{"compound": "amorphous oxide of In and Zn in the atomic ratio 1:5", "system": "O atom (neighbours Zn at 1.93 Å (which has 4 O), Zn at 2.04 Å (4 O), Zn at 2.07 Å (4 O), In at 2.18 Å (5 O)), defect-free, quenched sample 3, 1 eV broadening, energy scale calibrated to ZnO's measured peak", "method": "r2SCAN with half a core hole", "remark": "such values missed their lab check; a learned potential made the glass", "location of the 5th of 5 maxima in the O K-edge absorption cross-section [eV]": 545.7}
{"compound": "a-InGaZnO (In:Ga:Zn = 1:1:2) with one O atom replaced by Cl", "system": "at an O site originally bonded to Zn at 1.98 Å, In at 2.11 Å, Zn at 2.13 Å, In at 2.21 Å", "method": "DD-PBE0", "remark": "a learned potential made the glass; not checked against measurements; one site in one model; includes a lasting rearrangement of the glass", "ΔE for filling V_O with ½Cl2 (q = +2 → +1, EF = E_CBM, negative if favorable) [eV]": -2.56}
{"compound": "2H-AlN", "system": "oxygen-on-nitrogen substitution paired with a titanium-on-aluminum substitution, in its lowest form at each charge", "method": "HSE06", "remark": "not checked against measurements", "ε(0/-) − Ev [eV]": 5.29, "pressure coefficient of the (0/-1) transition level relative to the valence band maximum [meV/GPa]": 12, "shift per unit pressure of the (0/-1) trap depth measured from the conduction band edge, EC − ET [meV/GPa]": 32}
{"compound": "tetragonal TiBaO3", "space_group": "#99", "system": "lanthanum-on-titanium substitution", "method": "DD-RSH-CAM", "remark": "the perfect host is probably unstable at 0 K; this method missed its lab check", "maximum stable charge state [e]": 1}